Crystal & Space group & System & Method & Remark & Result \\
\hline
o-hafnium oxide & Pca2$_1$ & Mg on the Hf site adjacent to C on the O site, most stable configuration of each charge state & HSE06 & not checked against measurements & slope of defect formation energy vs. (001) biaxial tensile strain, charge state +4, Fermi level at VBM -186 meV/%; rate of change of formation energy with axial tensile strain, stress applied along [100] only, charge +4, electron chemical potential at the valence band maximum -116 meV/% \\
α-Al2O3 & R-3c & Ir on Al's site, in its lowest form at each charge & r²SCAN & the supercell may bias an open shell's anisotropy; not checked against measurements & slope of defect formation energy vs. (001) biaxial tensile strain, charge state +2, Fermi level at VBM -43 meV/%; strain sensitivity of the defect formation energy under [100] uniaxial tensile stress, signed minimum over orientations (q = +2, Fermi level at VBM) -28 meV/%; maximum strain derivative of the defect formation energy over orientations, uniaxial tension along [100], charge state +2, Fermi level at the VBM 7 meV/% \\
hafnon (hafnium silicate) & - & Mn on the Hf site, most stable configuration of each charge state & r²SCAN & the supercell may bias an open shell's anisotropy; not checked against measurements & slope of defect formation energy vs. (001) biaxial tensile strain, charge state -1, Fermi level at VBM 170 meV/%; strain sensitivity of the defect formation energy under [100] uniaxial tensile stress, signed minimum over orientations (q = -1, Fermi level at VBM) 62 meV/%; maximum strain derivative of the defect formation energy over orientations, uniaxial tension along [100], charge state -1, Fermi level at the VBM 100 meV/% \\
c-indium oxide & - & Fe on the In site, most stable configuration of each charge state & DD-r²SCAN & the supercell may bias an open shell's anisotropy; not checked against measurements & (dE_f/dε_∥)_min over orientations, (001) biaxial strain, tension positive, q = 0 72 meV/%; max. slope of formation energy vs. (001) biaxial tensile strain across orientational variants of the defect, charge 0 78 meV/%; lowest slope of formation energy vs. tensile strain among defect orientations, uniaxial stress along [110], charge 0 16 meV/%; strain sensitivity of the defect formation energy under [110] uniaxial tensile stress, signed maximum over orientations (q = 0) 33 meV/% \\
cubic calcium fluoride & - & Ca monovacancy adjacent to O on the F site, most stable configuration of each charge state & DD-r²SCAN & the supercell may bias an open shell's anisotropy; not checked against measurements & (dE_f/dε_∥)_min over orientations, (001) biaxial strain, tension positive, q = -2, E$_F$ = E$_{VBM}$ -165 meV/%; max. slope of formation energy vs. (001) biaxial tensile strain across orientational variants of the defect, q = -2, E$_F$ = VBM -165 meV/%; strain sensitivity of the defect formation energy under [110] uniaxial tensile stress, signed minimum over orientations (q = -2, Fermi level at VBM) -47 meV/%; maximum strain derivative of the defect formation energy over orientations, uniaxial tension along [110], charge state -2, Fermi level at the VBM -45 meV/% \\
rutile germanium dioxide & - & N on the O site adjacent to F on the O site, most stable configuration of each charge state & DD-r²SCAN & the supercell may bias an open shell's anisotropy; not checked against measurements & slope of defect formation energy vs. (001) biaxial tensile strain, charge state +1, Fermi level at VBM -63 meV/%; rate of change of formation energy with axial tensile strain, stress applied along [100] only, charge +1, electron chemical potential at the valence band maximum -16 meV/% \\
InGaZnO$_4$ (IGZO) & P2/m & native O interstitial adjacent to Mg on the Zn site, cations ordered, energetically most favourable configuration at each charge & r²SCAN & the supercell may bias an open shell's anisotropy; not checked against measurements & slope of defect formation energy vs. (001) biaxial tensile strain, charge state +1, Fermi level at VBM -19 meV/%; rate of change of formation energy with axial tensile strain, stress applied along [100] only, charge +1, electron chemical potential at the valence band maximum -17 meV/% \\
low quartz (silica) & - & native O interstitial adjacent to the H interstitial, most stable configuration of each charge state & HSEsol & the supercell may bias an open shell's anisotropy; not checked against measurements & formation energy sensitivity to equibiaxial tensile strain in the (001) plane for the defect with charge 0, ∂E$_{form}$/∂ε -95 meV/%; lowest slope of formation energy vs. tensile strain among defect orientations, uniaxial stress along [100], charge 0 -47 meV/%; strain sensitivity of the defect formation energy under [100] uniaxial tensile stress, signed maximum over orientations (q = 0) -33 meV/% \\
β-Ga2O3 & C2/m & In on Ga's site next to a vacancy of Ga, in its lowest form at each charge & r²SCAN & the supercell may bias an open shell's anisotropy; not checked against measurements & slope of defect formation energy vs. (001) biaxial tensile strain, charge state -2, Fermi level at VBM -5 meV/%; rate of change of formation energy with axial tensile strain, stress applied along [100] only, charge -2, electron chemical potential at the valence band maximum -92 meV/% \\
periclase (magnesium oxide) & - & Mg monovacancy adjacent to Na on the Mg site, most stable configuration of each charge state & DD-r²SCAN & the supercell may bias an open shell's anisotropy; not checked against measurements & (dE_f/dε_∥)_min over orientations, (001) biaxial strain, tension positive, q = 0 -148 meV/%; max. slope of formation energy vs. (001) biaxial tensile strain across orientational variants of the defect, charge 0 -103 meV/%; lowest slope of formation energy vs. tensile strain among defect orientations, uniaxial stress along [110], charge 0 -67 meV/%; strain sensitivity of the defect formation energy under [110] uniaxial tensile stress, signed maximum over orientations (q = 0) -35 meV/% \\
ordered Hf$_{0.5}$Zr$_{0.5}$O$_2$ & Pc & Ti on the Hf site, atomically ordered alloy, global-minimum geometry for each charge state q & r²SCAN & the supercell may bias an open shell's anisotropy; not checked against measurements & slope of defect formation energy vs. (001) biaxial tensile strain, charge state -1, Fermi level at VBM 31 meV/%; rate of change of formation energy with axial tensile strain, stress applied along [100] only, charge -1, electron chemical potential at the valence band maximum 33 meV/% \\
C-type yttrium oxide & - & O monovacancy adjacent to N on the O site, most stable configuration of each charge state & r²SCAN & the supercell may bias an open shell's anisotropy; not checked against measurements & (dE_f/dε_∥)_min over orientations, (001) biaxial strain, tension positive, q = 0 -42 meV/%; max. slope of formation energy vs. (001) biaxial tensile strain across orientational variants of the defect, charge 0 -24 meV/%; lowest slope of formation energy vs. tensile strain among defect orientations, uniaxial stress along [110], charge 0 -35 meV/%; strain sensitivity of the defect formation energy under [110] uniaxial tensile stress, signed maximum over orientations (q = 0) 6 meV/% \\
anatase (titanium dioxide) & - & Ni on the Ti site, most stable configuration of each charge state & HSE06 & the supercell may bias an open shell's anisotropy; not checked against measurements & slope of defect formation energy vs. (001) biaxial tensile strain, charge state -1, Fermi level at VBM -111 meV/%; rate of change of formation energy with axial tensile strain, stress applied along [100] only, charge -1, electron chemical potential at the valence band maximum -44 meV/% \\
β-silicon nitride & P6$_3$/m & Zr on the Si site, most stable configuration of each charge state & HSE06 & the supercell may bias an open shell's anisotropy; not checked against measurements & slope of defect formation energy vs. (001) biaxial tensile strain, charge state -1, Fermi level at VBM -277 meV/%; strain sensitivity of the defect formation energy under [100] uniaxial tensile stress, signed minimum over orientations (q = -1, Fermi level at VBM) -165 meV/%; maximum strain derivative of the defect formation energy over orientations, uniaxial tension along [100], charge state -1, Fermi level at the VBM -30 meV/% \\
cuprite (cuprous oxide) & - & H interstitial, most stable configuration of each charge state & r²SCAN & the supercell may bias an open shell's anisotropy; not checked against measurements & (dE_f/dε_∥)_min over orientations, (001) biaxial strain, tension positive, q = 0 -19 meV/%; max. slope of formation energy vs. (001) biaxial tensile strain across orientational variants of the defect, charge 0 27 meV/%; lowest slope of formation energy vs. tensile strain among defect orientations, uniaxial stress along [110], charge 0 -4 meV/%; strain sensitivity of the defect formation energy under [110] uniaxial tensile stress, signed maximum over orientations (q = 0) 6 meV/% \\
monoclinic zirconia & - & Ni on the Zr site, most stable configuration of each charge state & DD-r²SCAN & the supercell may bias an open shell's anisotropy; not checked against measurements & slope of defect formation energy vs. (001) biaxial tensile strain, charge state -1, Fermi level at VBM 73 meV/%; rate of change of formation energy with axial tensile strain, stress applied along [100] only, charge -1, electron chemical potential at the valence band maximum -33 meV/% \\
rutile tin dioxide & P4$_2$/mnm & In on the Sn site, most stable configuration of each charge state & DD-r²SCAN & the supercell may bias an open shell's anisotropy; not checked against measurements & slope of defect formation energy vs. (001) biaxial tensile strain, charge state +1, Fermi level at VBM -105 meV/%; rate of change of formation energy with axial tensile strain, stress applied along [100] only, charge +1, electron chemical potential at the valence band maximum -21 meV/% \\
cubic scandium oxide & - & O monovacancy, most stable configuration of each charge state & r²SCAN & the supercell may bias an open shell's anisotropy; not checked against measurements & (dE_f/dε_∥)_min over orientations, (001) biaxial strain, tension positive, q = +1, E$_F$ = E$_{VBM}$ -12 meV/%; max. slope of formation energy vs. (001) biaxial tensile strain across orientational variants of the defect, q = +1, E$_F$ = VBM -7 meV/%; strain sensitivity of the defect formation energy under [110] uniaxial tensile stress, signed minimum over orientations (q = +1, Fermi level at VBM) -21 meV/%; maximum strain derivative of the defect formation energy over orientations, uniaxial tension along [110], charge state +1, Fermi level at the VBM 13 meV/% \\
sinoite (disilicon dinitride oxide) & - & Cr on the Si site, most stable configuration of each charge state & HSE06 & the supercell may bias an open shell's anisotropy; not checked against measurements & formation energy sensitivity to equibiaxial tensile strain in the (001) plane for the defect with charge 0, ∂E$_{form}$/∂ε -102 meV/%; strain derivative of the defect formation energy under uniaxial tension along [100], charge state 0 -59 meV/% \\
hexagonal La2O3 & P-3m1 & Al on La's site next to a vacancy of O, in its lowest form at each charge & DD-r²SCAN & the supercell may bias an open shell's anisotropy; not checked against measurements & slope of defect formation energy vs. (001) biaxial tensile strain, charge state +1, Fermi level at VBM 219 meV/%; strain sensitivity of the defect formation energy under [100] uniaxial tensile stress, signed minimum over orientations (q = +1, Fermi level at VBM) -5 meV/%; maximum strain derivative of the defect formation energy over orientations, uniaxial tension along [100], charge state +1, Fermi level at the VBM 66 meV/% \\